When CO adsorbed on Co/Si-terminated CoSi(100) precovered with 3.8 CO per nm² (simulation cell of 1.56 nm² in the surface plane) is calculated with r²SCAN+rVV10//rev-vdW-DF2 (remark: the same calculation in rev-vdW-DF2 missed its lab check on clean surfaces; the slab's lower magnetic state isn't used), the adsorption energy (negative values indicate binding) is -2.26 eV.
When the reaction N-H* + AlMe2(OiPr) → N-AlMe(OiPr)* + CH4 (first ligand exchange) on α-cristobalite SiO2(101) slab bearing 4.9 NH2 groups per square nanometer of surface (1.63 nm² slab cell) is calculated with ωB97M-V//r²SCAN+rVV10 (remark: not checked against measurements; the surface is metastable, as it has a lower form), the E_ads before reaction (negative = bound) is -1.62 eV, the reaction energy from separated reactants to separated products is -2.23 eV, the ΔE_rxn from the separated reactants to the separated products, at the most favourable site found is -2.33 eV, the pre-desorption reaction energy, from separated reactants to adsorbed products is -2.38 eV and the product desorption energy is 0.15 eV.
We ran scalar-relativistic PBE0 on an isolated pair of neutral Co and Hf atoms (lowest electronic state found, head-on collision, by centre-of-mass energy) (remark: not checked against measurements; lacks spin-orbit coupling, which matters here) and found that its distance of closest approach r0 at E = 1 eV is 1.631 Å, its distance of closest approach r0 at E = 3 eV is 1.555 Å, its distance of closest approach r0 at E = 10 eV is 1.419 Å, its distance of closest approach r0 at E = 30 eV is 1.251 Å and its distance of closest approach r0 at E = 100 eV is 1.037 Å.
We ran DFT (r2SCAN) on an O atom (bonded to 1 In and 2 Ga; 3.11 Å from the defect) at an O vacancy holding one H (charge +1; as H on metal; the missing O was bonded to 3 In; nearest metals In at 1.9 Å, In at 2.2 Å, In at 2.3 Å, Ga at 2.9 Å and Ga at 3.5 Å) in melt-quenched amorphous InGaZnO4 (quench rate 3 K/ps) (remark: not checked against measurements; a learned potential made the glass; without the cell's charged background, about 0.2 eV higher per unit of positive charge; with the core hole its sign may differ) and found that its O 1s BE shift (initial state only) vs. mean O BE of the defect-free film is 0.06 eV and its initial-state O 1s core-level binding energy shift relative to the same atom in the defect-free structure is 0.27 eV.
We ran r²SCAN+rVV10 on the etch step (*Si)3Si• + CF3I(g) → (*Si)3SiI + CF3(g) (the dangling bond taking I from CF3I) on Si(111) with one F bonded to every outermost Si atom (lateral cell area of 1.15 nm²) (remark: this method missed its lab check on barriers; no saddle was found; semilocal DFT tends to lower or remove radicals' barriers; the barrier from the intact adsorbed state is unknown) and found that its activation energy referenced to the starting configuration of the path is 0.00 eV and its highest overall barrier between any state and a later state, with the desorption step counted is 0.18 eV.
When gaseous ZrCl(OMe) (name: chloro(methoxo)zirconium) is calculated with ωB97M-V//ωB97X-D3(BJ) (remark: the singlet is spin-contaminated, so the true gap may differ much; a ground state's spin is unsure), the ΔE(triplet → singlet) excluding zero-point energy is 0.02 eV.
We ran PBEsol on r²SCAN geometries on interstitially incorporated Al in amorphous Si4O5N2 (EF at midgap) (remark: not checked against measurements; a learned potential made the glass) and found that its thermodynamically stable charge state is 1 e.
We ran transition-state theory on optB88-vdW//r²SCAN+rVV10 on the reaction Mo(MeCp)(CO)2(NO) → Mo(MeCp)(CO)2(NO)* (between the inhibitors; Mo(MeCp)(CO)2(NO) = dicarbonyl(methylcyclopentadienyl)(nitrosyl)molybdenum) at a full inhibitor layer of butanethiol (bound by BuSH → C4H9S* + ½ H2; 5.9 per nm²), less one molecule per cell, on clean (110) facet of Mo (1.54 nm² supercell, gas pressure 10 Pa) (remark: not checked against measurements; from a constrained structure, not a true saddle; other bonds change too; the inhibitors move aside, over an unknown barrier; the top may be a constrained point on the way into the layer; with estimated vibrations) and found that its log₁₀ of the net reaction rate per surface site (s⁻¹) at 150 °C, side reactions ignored is -9.9, its log₁₀ of the net reaction rate per surface site (s⁻¹) at 250 °C, side reactions ignored is -8.4 and its log₁₀ of the net reaction rate per surface site (s⁻¹) at 350 °C, side reactions ignored is -7.3.